First-principles data

BaPtIn2 (Cmcm), r2SCAN structure, axes a < c < b
functional: r²SCAN + spin-orbit coupling + Boltzmann transport with a constant mean free path
remark: the same calculation in r2SCAN missed its lab check; the mean Hall coefficient's sign depends on the scattering that is assumed
ordinary low-field Hall coefficient R_H for B ∥ a at 295 K (negative for electrons): -5.49 ×10⁻¹⁰ m³/C
initial slope dρ_H/dB of the ordinary Hall resistivity for B ∥ b at 295 K (negative if electron-like): 3.61 ×10⁻¹⁰ m³/C
ordinary Hall coefficient R_0 in the low-field limit (T = 295 K, H ∥ c, negative for electrons): 0.776 ×10⁻¹⁰ m³/C
ordinary ⟨R_H⟩ (295 K, B → 0, orientation average): -0.367 ×10⁻¹⁰ m³/C

orthorhombic Li₂Tl (#63), geometry optimized at the r²SCAN level, axis convention a < c < b
functional: HSE06 + Boltzmann transport with a constant mean free path
remark: the same calculation in r2SCAN missed its lab check
ordinary low-field Hall coefficient R_H for B ∥ a at 295 K (negative for electrons): 2.73 ×10⁻¹⁰ m³/C
initial slope dρ_H/dB of the ordinary Hall resistivity for B ∥ b at 295 K (negative if electron-like): 1.83 ×10⁻¹⁰ m³/C
ordinary Hall coefficient R_0 in the low-field limit (T = 295 K, H ∥ c, negative for electrons): 0.915 ×10⁻¹⁰ m³/C
ordinary ⟨R_H⟩ (295 K, B → 0, orientation average): 1.82 ×10⁻¹⁰ m³/C